Computed values

Compound  Symmetry  System  measured  Theory  Remark  Result
Rh2O3(II)-type diindium trioxide  -  uniaxial strain ∥ [010]: -0.75%  unstrained In2O3 (Ia-3): refractive index = 1.95 (at 1250 nm); unstrained In2O3 (bixbyite, Ia-3): electronic permittivity = 4.6  PBEsol  doubtful  mean electronic dielectric constant ε∞ 5.410; directionally averaged long-wavelength refractive index 2.326
Sr2CaSnTe4  P2/m, no. 10  -  -  r2SCAN  -  mean electronic dielectric constant ε∞ 7.500; directionally averaged long-wavelength refractive index 2.739
Ca2Zn3CdSe2Te4  C2, no. 5  -  -  PBEsol  doubtful  mean electronic dielectric constant ε∞ 7.030; directionally averaged long-wavelength refractive index 2.651
CsYIn2I6  R3, no. 146  -  -  r2SCAN  -  mean electronic dielectric constant ε∞ 4.118; directionally averaged long-wavelength refractive index 2.029
Li2InAlS4  I-4, no. 82  -  -  EV93  -  mean electronic dielectric constant ε∞ 4.227; directionally averaged long-wavelength refractive index 2.056; optical birefringence (extraordinary minus ordinary) 0.051
B2PAs  P-4m2  at 16 GPa  -  SOGGA11  doubtful  mean electronic dielectric constant ε∞ 9.895; directionally averaged long-wavelength refractive index 3.146
Li2GeSe2Te  Imm2, no. 44  -  -  PBEsol  doubtful  mean electronic dielectric constant ε∞ 6.800; directionally averaged long-wavelength refractive index 2.608
Ba2Sr3CaO6  C2/m, no. 12  -  -  PBEsol  -  mean electronic dielectric constant ε∞ 4.073; directionally averaged long-wavelength refractive index 2.018